compound	symmetry	theory	conduction-band effective mass [m0]
Ag2ZnF4	I-4	hybrid DFT (HSE06)	0.60